Computed values

formula, symmetry, system, functional, remark, result, measured
Nb1 Pt1 Tl1, #216, -, DFT (PBEsol), -, lowest optical phonon at the zone centre (negative if imaginary) 149.1 cm⁻¹; birefringence (extraordinary less ordinary index) 0.000, -
AcAg2BSe3S, P1, -, DFT (r2SCAN), -, hole mass (harmonic mean over directions) 0.383 m_e; energy of mixing from AcAg2BS4 and AcAg2BSe4 in the I222 structure 3.464 meV/atom, -
In2 La3 Zn1, #123, +2.25% (001) biaxial strain, DFT (r2SCAN), -, volume 30.0 Å³/atom, -
KCa4Sb3, P4/mmm, -, hybrid DFT (HSE06), -, theoretical band gap 0.82 eV, -
C1 N1 Ti1 V1, #10, -, DFT (PBEsol), -, elastic Debye temperature 983.5 K, -
As1 O1, #2, -, r²SCAN+D3(BJ), -, volume 15.7 Å³/atom, -
Ni2 Ta5, #139, in the unit cell of Ta5Pd2, DFT (PBEsol), -, density of states within about 0.2 eV of the Fermi level 1.006 states/eV per atom, -
GeSi2, I-4m2, -1% biaxial strain in the (001) plane, GFN1-xTB (tight binding), -, "energy relative to the unstrained cell 1.777 meV/atom; mean in-plane stress, positive in tension -1.261 GPa", -
Al1 As6 B1 Ga4, #156, -, PET-MAD-S 1.6 (machine-learned potential), -, elastic constant C44 41.82 GPa; Poisson's ratio (Hill average) 0.237; Vickers hardness (empirical estimate) 6.883 GPa; longitudinal speed of sound in a polycrystal 5.148 km/s; transverse speed of sound in a polycrystal 3.022 km/s; elastic Debye temperature 360.1 K, -
NbW3O8, R3m, -, rVV10, -, elastic constant C33 65.07 GPa; elastic constant C44 12.54 GPa; highest zone-centre vibration of the computed cell 698.1 cm⁻¹; Poisson's ratio (Hill average) 0.264, -
In1 P3 Sb4, #8, in the unit cell of InB3Sb4, DFT (LDA), -, theoretical band gap 0.00 eV, -
Hf1 Mn1 Rh1 Ru1, #216, -, DFT (PBEsol), -, bulk modulus 202 GPa, -
rhombohedral As2Te3, -, uniaxial strain ε = -3% along [0001], r²SCAN+D3(BJ), doubtful: the gap is so narrow that the bands may be crossed or inverted, theoretical band gap 0.14 eV, "unstrained As2Te3 (monoclinic, C2/m): band gap 1.0 eV (0 K)"
B1 In1 N2, #115, -1.5% (110) biaxial strain, TPSSh, -, theoretical band gap 1.51 eV, -
Al1 Cu1 W1, #74, in the unit cell of TaCuAl, hybrid DFT (HSE06), -, theoretical band gap 0.00 eV, -
Hg1 Na2 O2, #139, -, GW (G0W0 from PBE), -, theoretical band gap 3.46 eV, -